Crystal & System & Functional & Remark & Shift of the onset of the O K-edge absorption (relative to the same atom without the defect) [eV] & Shift of the centroid of the O K-edge absorption (relative to the same atom without the defect) [eV] \\
\hline
amorphous mixed oxide of indium, gallium and zinc in the atomic proportions 4:1:1 & O atom (of a hydroxyl; neighbours In at 2.19 Å (which has 6 O), In at 2.20 Å (6 O); H at 0.983 Å; 0.98 Å from the defect) at interstitial H (charge +1; as a hydroxyl; nearest metals In at 2.4 Å, In at 2.8 Å, In at 2.8 Å, In at 2.9 Å and Ga at 3.0 Å) & r²SCAN with a full core hole & such values missed their lab check; a learned potential made the glass & 1.90 & 0.87 \\
InGaZnO$_{4}$ (amorphous, low density, 5.53 g/cm³) & O atom (neighbours Ga at 1.80 Å (which has 3 O), Zn at 2.20 Å (5 O), In at 2.22 Å (5 O), In at 2.40 Å (6 O); 2.51 Å from the defect) at an O vacancy (charge +2; the missing O was bonded to 2 In, 1 Ga and 1 Zn; nearest metals Ga at 2.2 Å, In at 2.3 Å, In at 2.6 Å, Zn at 3.7 Å and Zn at 3.7 Å) & r²SCAN with half a core hole & such values missed their lab check; a learned potential made the glass; includes a lasting rearrangement of the glass & -0.70 & -0.30 \\